DFT results

| Crystal | Case | Method | Remark | Result |
|---|---|---|---|---|
| the second transition state in the aqueous cleavage of the Si-O bond of Si(OH)3-OSi(OH)3 (a cluster model of SiO2) by OH⁻ with N(CH3)4⁺ | 3 further explicit waters, etchant at 1 mol/L, its parts already together, associative path; at this point: Si-O breaks | ωB97M-V/SMD//B3LYP-D4 | - | Wiberg bond order between the central Si and the leaving O 0.25; charge of the central Si in Knizia's intrinsic atomic orbital scheme 1.89 e; charge of the departing O atom in the intrinsic atomic orbital basis -1.05 e |
| amorphous InGaZnO4 of low density (4.75 g/cm³) | Zn atom (bonded to 4 O; 4.00 Å from the defect) at an O vacancy holding one H (charge -1; as H on metal; the missing O was bonded to 2 In and 1 Ga; nearest metals Ga at 1.9 Å, In at 2.0 Å, In at 3.1 Å, Zn at 3.1 Å and In at 3.8 Å) | LAK on r²SCAN geometries | such values missed their lab check; a learned potential made the glass; it may ionize in a larger cell; metals trap two of the electrons, and in HSE06 such forms are almost never as stable as charge +1 | C_Q (e²qQ/h) of ⁶⁷Zn -15.1 MHz |